Calculated properties

According to DFT (PBEsol), Ruddlesden-Popper Sr4Ti3O10 with 2 Hf for Ti in 2 formula units (lowest arrangement found, stress-free, space group P21/c, the ideal Ruddlesden-Popper cell's axes a ≤ b, single domain at 0 K and fixed strain) (remark: the same calculation in r2SCAN+rVV10 missed its lab check; the Ruddlesden-Popper cell can't hold tilts that may lower it; functionals disagree over twofold along one direction) has a lowest principal static k-value of 26.9, an intermediate principal static relative permittivity of 84.7 and a largest eigenvalue of the static dielectric tensor of 102.